intermetallic Cs3Bi2 (C2/c), [100] axis strained uniaxially by +1%; MACE-MPA-0 (machine-learned potential); strain energy 0.211 meV/atom; tension-positive uniaxial stress 0.122 GPa
gallium aluminum oxide GaAlO3 (R3c), (10-10) biaxial strain, ε∥ = +1.5%, ε⊥ = 0; DFT (PBEsol); strain energy 6.139 meV/atom; direction-averaged in-plane stress σip (positive for tension) 7.449 GPa
lead aluminum sulfide PbAl2S4 (Cccm), (001) in-plane biaxial strain of -1%; PET-OMat-S (machine-learned potential); strain energy 1.269 meV/atom; direction-averaged in-plane stress σip (positive for tension) -0.880 GPa
intermetallic Mn6IrPt (P-6m2), (0001) in-plane biaxial strain of +0.5%; vdW-DF-C09 (remark: doubtful: it includes the strain energy of another functional's geometry); strain energy 5.547 meV/atom
In2SeS (R3m), +1.5% biaxial strain in the (0001) plane; PET-OMAD-S+D3(BJ) (machine-learned potential); strain energy 3.347 meV/atom; direction-averaged in-plane stress σip (positive for tension) 1.277 GPa
La2IrIn8 (P4/mmm), +3.6% biaxial strain in the (001) plane, other dimensions held; CHGNet 0.3.0 (machine-learned potential); strain energy 19.12 meV/atom; direction-averaged in-plane stress σip (positive for tension) 3.156 GPa
lithium tin nitride Li2SnN2 (P-3m1), [0001] axis strained uniaxially by +0.5%; PET-OMat-S (machine-learned potential); strain energy 0.114 meV/atom; tension-positive uniaxial stress 0.741 GPa
AlFe2O4 spinel (Fd-3m), +1.2% shear deformation between [001] and [110]; MACE-MPA-0 (machine-learned potential); strain energy -3.444 meV/atom; shearing stress (τ) -0.606 GPa
Zn6S2Se3Te (Cm), [010] axis strained uniaxially by -1.2%; Stillinger-Weber (force field); strain energy 0.980 meV/atom; tension-positive uniaxial stress -1.167 GPa
Ge2CO2 (I-4m2), (001) in-plane biaxial strain of +1%; PBE+D3(BJ); strain energy 1.916 meV/atom; direction-averaged in-plane stress σip (positive for tension) 2.611 GPa
rhombohedral cesium trichlorogermanate, [1-100] axis strained uniaxially by +0.75%; DFT (PBE); strain energy 0.035 meV/atom; tension-positive uniaxial stress 0.092 GPa
PbK2SiTe4 (C2/m), (001) biaxial strain, ε∥ = +1.5%, ε⊥ = 0; MACE-MPA-0 (machine-learned potential); strain energy 2.526 meV/atom; direction-averaged in-plane stress σip (positive for tension) 0.751 GPa